At the GGA-PBEsol level, trigonal AlAgSe2 in P3m1, no. 156 shows a minimum optical phonon frequency ω_min at the Γ point (imaginary modes negative) of 52.77 cm⁻¹.
According to r²SCAN, rhombohedral Ga5As4Sb in R3m, no. 160 has a minimum optical phonon frequency ω_min at the Γ point (imaginary modes negative) of 40.61 cm⁻¹.
At the GGA-PBEsol level, tetragonal ZnMgTe2 in P-4m2, no. 115 (+1% (100) biaxial strain) shows a minimum optical phonon frequency ω_min at the Γ point (imaginary modes negative) of 50.77 cm⁻¹.
At the PET-OMat-S (machine-learned potential) level, Pr2Fe3CuB4 in C222 shows a minimum optical phonon frequency ω_min at the Γ point (imaginary modes negative) of 104.9 cm⁻¹.
According to HSE, CsRb2BiF6 in R3 has a minimum optical phonon frequency ω_min at the Γ point (imaginary modes negative) of 58.54 cm⁻¹.
According to r2SCAN+D3(BJ), PbCdBr2I2 in C2/m (+1.12% shear strain between [010] and [001]) has a minimum optical phonon frequency ω_min at the Γ point (imaginary modes negative) of 33.04 cm⁻¹.
At the r²SCAN level, rhombohedral KB2SbO6 in R-3, no. 148 shows a minimum optical phonon frequency ω_min at the Γ point (imaginary modes negative) of 120.7 cm⁻¹, a mean high-frequency relative permittivity of 2.759, a directionally averaged long-wavelength refractive index of 1.661 and a birefringence Δn (ne − no) of -0.184.
At the HSE level, Heusler SnPd2Y (external pressure of 5 GPa) shows a minimum optical phonon frequency ω_min at the Γ point (imaginary modes negative) of 70.04 cm⁻¹.
At the MACE-MPA-0 (machine-learned potential) level, Cu2CdSnSTe3 in Cm (at 2 GPa) shows a minimum optical phonon frequency ω_min at the Γ point (imaginary modes negative) of 41.70 cm⁻¹.
At the PET-OMat-S (machine-learned potential) level, hexagonal NiYGe in P6_3/mmc, no. 194 shows a minimum optical phonon frequency ω_min at the Γ point (imaginary modes negative) of -31.31 cm⁻¹.
At the r²SCAN level, triclinic CuYTe2O8 in P-1, no. 2 (at the lattice parameters of YCuW2O8) shows a minimum optical phonon frequency ω_min at the Γ point (imaginary modes negative) of -63.69 cm⁻¹.
According to HSE, tetragonal AuHf in P4/nmm, no. 129 (at the lattice parameters of TaAu) has a minimum optical phonon frequency ω_min at the Γ point (imaginary modes negative) of 69.70 cm⁻¹.
According to HISS, rhombohedral Mo2N in R-3m, no. 166 (external pressure of 4 GPa) has a minimum optical phonon frequency ω_min at the Γ point (imaginary modes negative) of 127.3 cm⁻¹.
At the r²SCAN level, trigonal GaIn5Sb5As in P3m1, no. 156 shows a minimum optical phonon frequency ω_min at the Γ point (imaginary modes negative) of 24.44 cm⁻¹.
At the PET-MAD-S 1.6 (machine-learned potential) level, BaZrN2 in P4/nmm shows a minimum optical phonon frequency ω_min at the Γ point (imaginary modes negative) of 80.62 cm⁻¹.
According to DFT-LDA, tetragonal Zn2AuZr in P4/mmm, no. 123 has a minimum optical phonon frequency ω_min at the Γ point (imaginary modes negative) of 87.88 cm⁻¹.